Sb4O4BrF3 (No. 11); r²SCAN+rVV10; net spin moment 0.00 Bohr magnetons per atom